{"compound": "CdZn2S2Te", "space_group": "Imm2, no. 44", "system": "using the MgZn2S2Te cell parameters", "method": "HSE06", "calculated Eg (direct) [eV]": 1.729}
{"compound": "Cs3Au2I", "space_group": "Immm, no. 71", "system": "-3% uniaxial deformation along [001], cell otherwise fixed", "method": "PBEsol", "calculated Eg (direct) [eV]": 2.644}
{"compound": "BaMgTiSe4", "space_group": "P4/nbm, no. 125", "method": "RS-DDH", "calculated Eg (direct) [eV]": 3.581}
{"compound": "CaInSCl", "space_group": "R3m, no. 160", "method": "DD-PBE0", "calculated Eg (direct) [eV]": 3.708}